Relaxed structures from a DFT study of cleavage through a sheet of Ag on Ru sites in the (0001) plane of Ru (P63/mmc); 3.95 Ag per nm² or 1 per 4 primitive cells of the plane, neutral cell, cut between atomic planes 2.13 Å apart

They can include metastable forms, forms that only their symmetry keeps from distorting, and reference structures, such as a clean host or a free molecule. Many lattices were held, and may come from another functional. Learned potentials proposed many of the starting structures, and made any amorphous part.

A slab (1 Ag and 31 Ru atoms), relaxed in r2SCAN with the first 8 atoms held:
32
Lattice="5.4084 0 0 2.7042 4.6838 0 0 0 27.4" pbc="T T F"
Ru 1.353 0.781 12.641
Ru 4.057 0.781 12.641
Ru 2.705 3.123 12.641
Ru 5.409 3.123 12.641
Ru 2.705 1.561 14.771
Ru 5.409 1.561 14.771
Ru 4.057 3.903 14.771
Ru 6.761 3.903 14.771
Ru 2.702 1.552 6.335
Ru 5.412 1.552 6.335
Ru 4.057 3.892 6.339
Ru 6.761 3.889 6.335
Ru 1.353 0.77 8.377
Ru 4.057 0.772 8.388
Ru 2.707 3.114 8.377
Ru 5.408 3.114 8.377
Ru 2.705 1.556 10.514
Ru 5.41 1.556 10.514
Ru 4.057 3.898 10.52
Ru 6.761 3.898 10.514
Ru 1.353 0.781 16.888
Ru 4.057 0.785 16.903
Ru 2.709 3.129 16.889
Ru 5.406 3.129 16.889
Ru 2.723 1.559 19.002
Ru 5.391 1.559 19.002
Ru 4.057 3.912 19.026
Ru 6.761 3.93 19.002
Ru 1.353 0.789 21.059
Ru 2.713 3.132 21.06
Ru 5.402 3.132 21.06
Ag 4.057 0.786 21.492

A periodic cell of the crystal with a sheet of the guest (AgRu31), relaxed in r2SCAN:
{"group": "P-6m2", "cell": {"a": 5.408, "c": 17.08}, "sites": [["Ag", "1c", "1/3", "2/3", 0], ["Ru", "1d", "1/3", "2/3", 0.5], ["Ru", "2g", 0, 0, 0.1244], ["Ru", "2g", 0, 0, 0.375], ["Ru", "2h", "1/3", "2/3", 0.251], ["Ru", "3j", 0.3343, 0.1672, 0], ["Ru", "3k", 0.3334, 0.1667, 0.5], ["Ru", "6n", 0.3317, 0.1659, 0.2514], ["Ru", "6n", 0.5, 0, 0.3757], ["Ru", "6n", 0.5017, 0.0033, 0.1297]]}
